DFT results

Task: estimate the HSE06 result for MoSi$_{63}$ [No. 215].
Answer: theoretical band gap 1.19 eV